Task: estimate the scalar-relativistic r2SCAN result for an isolated pair of neutral Lu and Re atoms (lowest electronic state found, classical scattering by the repulsive part of the potential, by centre-of-mass energy) (remark: not checked against measurements).
Answer: MTCS at 100 eV 4.93 Å², MTCS at 300 eV 3.38 Å², MTCS at 1000 eV 2.08 Å² and MTCS at 3000 eV 1.25 Å²